Calculations on Ni$_3$Sn$_2$Sb$_2$ (No. 12) (uniaxial strain ε = -3% along [001]) with DFT-LDA yield a longest Ni–X distance (X = first-shell neighbor) of 2.819 Å and a mean lateral strain ε$_{lat}$ of 1.032 %.
With DFT-LDA, we obtain for YGa$_2$AlN$_4$ (No. 6) a formation energy of -1.16 eV/atom.
With DFT (PBEsol), we obtain for Ga$_2$PSb (No. 156) (remark: doubtful: it includes the strain energy of another functional's geometry) a formation energy of -0.17 eV/atom.
With DFT (PBEsol), we obtain for Ge$_5$Si$_3$ (No. 156) (biaxially strained by +2.4% in the (0001) plane) a volume of 22.6 Å³/atom.
Calculations on In$_3$Al$_2$P$_3$As$_2$ (No. 44) with DFT (PBEsol) yield a volume of 24.3 Å³/atom.
Calculations on cubic strontium hafnate (No. 221) (uniaxial strain ε = -1.6% along [110]) with optB88-vdW yield a volume of 13.8 Å³/atom.
With r2SCAN+rVV10, we obtain for La$_2$PtSiO$_6$ (No. 148) (remark: doubtful: it includes the strain energy of another functional's geometry) a formation energy of -2.71 eV/atom.
Calculations on a freestanding sheet of Ga2SSeTe with DFT (PBE) yield a density of states within about 0.2 eV of the Fermi energy of 0.248 states/eV per atom.